Within PBEsol, FeCo₄Al₃ [#123] (remark: without LO-TO splitting) is found to have a highest Γ-point phonon frequency of 403 cm-1.
Sr2Ca2Bi2S [I4/mmm] was studied in PBEsol (remark: without LO-TO splitting), where its highest Γ-point phonon frequency equals 395 cm-1.
Within PET-OMat-S (machine-learned potential), WPt₅Cu₄ [#123] (remark: without LO-TO splitting) is found to have a highest Γ-point phonon frequency of 220 cm-1.
Within PBEsol, Ti₄RhPd [#123] (remark: without LO-TO splitting) is found to have a highest Γ-point phonon frequency of 324 cm-1.
Within rVV10, CoSb₂F₁₂ [#2] (remark: without LO-TO splitting) is found to have a highest Γ-point phonon frequency of 648 cm-1.
Within PBEsol, Pd₂AuCu₃ [#123] (remark: without LO-TO splitting) is found to have a highest Γ-point phonon frequency of 221 cm-1.
Cd₃Hg₂S₂Te₃ [#160] was studied in PBEsol (remark: without LO-TO splitting), where its highest Γ-point phonon frequency equals 278 cm-1.
Within PBEsol, Ti₃Ru [#63] (remark: without LO-TO splitting) is found to have a highest Γ-point phonon frequency of 308 cm-1.
CuIn₄ [#125] was studied in MACE-MPA-0 (machine-learned potential) (remark: without LO-TO splitting), where its highest Γ-point phonon frequency equals 144 cm-1.
Within MACE-MPA-0 (machine-learned potential), VRuNiGa [#119] (remark: without LO-TO splitting) is found to have a highest Γ-point phonon frequency of 218 cm-1.
Within PBEsol, InNiSb [#216] (remark: without LO-TO splitting) is found to have a highest Γ-point phonon frequency of 163 cm-1.
Within EAM (force field), Mo₃Ag [#65] (remark: without LO-TO splitting) is found to have a highest Γ-point phonon frequency of 268 cm-1.
Within rVV10, Zr2WTiTe8 [C2/m] (remark: without LO-TO splitting) is found to have a highest Γ-point phonon frequency of 230 cm-1.
Within PBEsol, MnCu₄S₅ [#82] (remark: without LO-TO splitting) is found to have a highest Γ-point phonon frequency of 425 cm-1.
Within r2SCAN, Co₃Pt₂NiSi₃ [#156] (remark: without LO-TO splitting) is found to have a highest Γ-point phonon frequency of 447 cm-1.
Within PET-OMat-S (machine-learned potential), PtNi₂Si₄ [#166] (remark: without LO-TO splitting) is found to have a highest Γ-point phonon frequency of 365 cm-1.